DFT results

| compound | space group | theory | color coordinate L* | a* coordinate in CIELAB color space | CIELAB b* (+ yellow, − blue) | CIELAB chroma C* |
|---|---|---|---|---|---|---|
| rhombohedral Mg₂Zn₁₅Ga₂ | R3̄m | DFT-r2SCAN | 92 | -1 | -1 | 1 |
| tetragonal Ag₄OF₂ | I4/mmm | DFT-r2SCAN | 54 | 0.00 | -1 | 1 |
| orthorhombic ordered ScSe₀.₈S₀.₂ | Immm | DFT-r2SCAN | 75 | 0.00 | 66 | 66 |
| orthorhombic Ir₂InB₂ | Fddd | DFT-r2SCAN | 69 | 3 | -2 | 3 |
| Ti3NbIn2 | P-3m1 | DFT-r2SCAN | 80 | -1 | 5 | 5 |
| tetragonal ScNi₂Sn₃ | I4/mmm | DFT-r2SCAN | 78 | 2 | 2 | 3 |
| orthorhombic Ba₂Ti₂O₅ | Pmmm | r2SCAN+U | 45 | -7 | -4 | 9 |
| orthorhombic Sr₂Ag₅Zn₄ | Fmmm | DFT-r2SCAN | 90 | -2 | 9 | 9 |
| LaIrGe | Pnma | DFT-r2SCAN | 73 | 1 | 0.00 | 1 |
| PdPtGe2 | Pmn21 | DFT-r2SCAN | 79 | -1 | 2 | 2 |
| beta-molybdenum digermanide | - | DFT-r2SCAN | 80 | 2 | -4 | 5 |
| YRuPd2Ga4 | R-3m | DFT-r2SCAN | 75 | 2 | 2 | 3 |
| tetragonal Zr₈NiCu₃ | P4/mmm | DFT-r2SCAN | 81 | -2 | -2 | 3 |
| monoclinic Ca₅GaBi₆ | C2/m | r2SCAN+rVV10 | 84 | -1 | 11 | 11 |
| cubic potassium hexabromoiridate(IV) (K₂IrBr₆) | Fm3̄m | r2SCAN+rVV10 | 44 | 0.00 | -8 | 8 |
| tetragonal ScPd₅In₄ | P4/mmm | DFT-r2SCAN | 77 | -1 | 13 | 13 |